Crystal & Symmetry & Method & Remark & Result \\
\hline
HfRu6Sn & P4/mmm & PET-OMat-S (machine-learned potential) & - & bulk modulus 219 GPa \\
Rb$_{2}$PuCl$_{6}$ & No. 164 & HLE17 & doubtful & mean electron effective mass 2.58 electron masses \\
Pd9InSn2 & P4/mmm & MS2 & - & density of states within about 0.4 eV of the Fermi level 0.623 states/eV per atom \\
Ba2CoZnO2S2 & P3m1 & DFT-PBEsol & - & net magnetic moment 0.38 μB per atom \\
HfAlS2 & R-3m & DFT-PBEsol & doubtful & mean Fermi velocity 5.740 10⁵ m/s \\
Zr$_{2}$TiSi$_{2}$ & No. 127 & WC & - & density of states within about 0.2 eV of the Fermi level 1.008 states/eV per atom \\
Mn$_{4}$Ni$_{5}$ & No. 139 & DFT-HSE06 & not the ground state & density of states within about 0.2 eV of the Fermi level 0.301 states/eV per atom; spin polarisation near the Fermi level -37.37 %; largest spin moment on one atom 4.037 μB \\
Ag3BiO4 & Fmm2 & DFT-PBEsol & - & volume 16.8 Å³ per atom \\